## TiN(111) with a monolayer of O occupying the next N sites and an H:O ratio of 1:3 in that layer, versus amorphous SiO₂ with 4.1 OH per nm², initial uptake of tricarbonyl(trimethylenemethane)ruthenium after the inhibitor butylphosphonic acid (100 Pa; a full layer wherever it stays), precursor gas at 10 Pa
transition-state theory on r2SCAN+rVV10 (no better than guessing on published processes) results
remark: this method missed its lab check on sticking probabilities; first steps on ideal surfaces, not a film's selectivity; one patch of a glass that a learned potential made; the limits are for a further step that takes 1 s or no time; the reference surface relaxed to a lower form; the slab has a lower form; this approach missed its lab check on selectivity; uptake on SiO2 may be too high; uptake on oxidised TiN is rough
lower bound on log₁₀(r_TiN,ox/r_SiO₂) for oxidized TiN at 350 °C: 2.4
upper limit of log10 of the uptake rate on oxidized TiN over that on SiO₂ at 350 °C: 3.9